Computed values

δ3-MoN by rSCAN => DOS near E_F (about ±0.4 eV) 0.378 states/eV per atom
RuRhCo₂ (No. 156) by SevenNet-l3i5 (machine-learned potential) => wavenumber of the lowest-lying optical phonon at the Brillouin zone centre (negative if imaginary) 84.33 cm⁻¹
EuPt₄Sn₄ (No. 194) by PBE+U => formation energy -0.5 eV atom⁻¹
Hf₃ZrN₂ (No. 38), (001) in-plane biaxial strain of -2% by GGA-PBE => a 3.206 angstrom, b 7.413 angstrom, cell length c 7.716 angstrom, ρ 11.86 g cm⁻³, ⟨d_NN⟩ 2.215 angstrom, min. Hf–1NN distance 2.191 angstrom
Ge2Au2Te5 (P-3m1) by PET-OMat-S (machine-learned potential) (remark: doubtful: it includes the strain energy of another functional's geometry) => formation energy -0.1 eV atom⁻¹
B2 NiAl (No. 221), (001) in-plane biaxial strain of -1.5% by revPBE => DOS near E_F (about ±0.2 eV) 0.434 states/eV per atom, average Fermi velocity 7.089 10⁵ m/s, avg. in-plane stress (+ = tension) -1.857 GPa
B2 RuAl (Pm-3m), +1% biaxial strain in the (111) plane by r²SCAN (remark: without LO-TO splitting) => maximum zone-center phonon frequency (no LO-TO splitting) 331 cm⁻¹
PtNiSi₂ (No. 26) by LDA => DOS near E_F (about ±0.2 eV) 0.238 states/eV per atom
GeSc₂SeTe₃ (No. 44), +0.8% [010] uniaxial strain by PET-OMat-S (machine-learned potential) => mean atomic volume 29 Å^3/atom
BiSbSeTe₂ (No. 8), (001) in-plane biaxial strain of +1.5% by PBE+D3(BJ) => mean atomic volume 31 Å^3/atom
CdZnTe2 (P-4m2) by PET-OMat-S (machine-learned potential) => mean atomic volume 33 Å^3/atom
Ru₂CoNiSi₈ (No. 160) by MACE-MPA-0 (machine-learned potential) => wavenumber of the lowest-lying optical phonon at the Brillouin zone centre (negative if imaginary) 56.09 cm⁻¹
CdInS2Cl (P2/m) by MACE-MPA-0 (machine-learned potential) => formation energy -0.6 eV atom⁻¹
Bi₂Te₃ (No. 166), (0001) in-plane biaxial strain of +1% by PBE+D3(BJ) => (0001) out-of-plane strain -1.060 %
epsilon-FeSi-type NiSi, (001) in-plane biaxial strain of +2% by LDA => DOS near E_F (about ±0.2 eV) 0.305 states/eV per atom, energy difference ΔE with respect to the unstrained lattice 3.727 meV atom⁻¹, avg. in-plane stress (+ = tension) 2.589 GPa
NaTa₃O₈ (No. 59), [010] axis strained by +2.4%, remaining dimensions unchanged by GGA-PBEsol => ⟨d_NN⟩ 1.910 angstrom, min. Ta–1NN distance 1.773 angstrom, first-shell Ta bond distance (max.) 2.035 angstrom